| Crystal | Symmetry | System | Method | Remark | Result | experiment |
|---|---|---|---|---|---|---|
| Fe3GaSi2 | P-3m1 | - | r2SCAN | - | volume 10.6 Å³ per atom | - |
| AgCu2La2 | #127 | (211) surface | r2SCAN | - | work function 2.95 eV | - |
| Sn3Bi2Se6 | #166 | scheme: MBD-FI, parts: layers | HSE06+TS (on r2SCAN+rVV10's structures) | - | exfoliation energy in HSE06+TS 16.1 meV/Å² | - |
| V5Rb3O14 | #157 | - | r2SCANh | - | theoretical band gap 3.26 eV | - |
| MnMgF5 | #15 | - | HSE06 | - | theoretical band gap 3.08 eV | - |
| Fe31Si | #225 | - | r2SCAN | - | net moment 2.50 μB per atom | - |
| SrLaNiRuO6 | Cm | - | HSE06 | - | theoretical band gap 2.64 eV | - |
| HgSnAs2 | I-42d | (100) surface | r2SCAN+rVV10 | perhaps lowered by a distortion | surface energy 0.57 J/m² | - |
| Sr4ZrO6 | R-3c | (11-20) surface | r2SCAN | - | surface energy 0.84 J/m² | - |
| ReW3 | #225 | - | r2SCAN | - | net moment 0.00 μB per atom | - |
| TeSe5 | #5 | - | r2SCAN+rVV10 | - | net moment 0.00 μB per atom | - |
| NbTi2O5 | #12 | - | r2SCAN | - | shear modulus 87 GPa; Young's modulus 227 GPa | - |
| FeB2O4 | #2 | - | r2SCAN+U | - | energy of formation -2.33 eV per atom | - |
| CeB6 | #221 | - | r2SCAN | - | density 4.84 g/cm³; energy above competing phases -69 meV/atom; cohesive energy 6.46 eV/atom; states at Fermi level 0.34 per eV per atom | density = 4.7538 g/cm³ (CaB6 type, single crystal, slightly off-stoichiometric, mean Ce0.99B6 or CeB5.84) |
| Ag3Pd2Sr | #191 | (11-21) surface | r2SCAN | - | adsorption energy of OH by r2SCAN -0.82 eV; adsorption energy of OOH by r2SCAN 2.53 eV; adsorption energy of OH less that of OOH by r2SCAN -3.354 eV | - |
| Mg4Te3Se | #25 | - | r2SCAN+rVV10 | - | volume 31.4 Å³ per atom | - |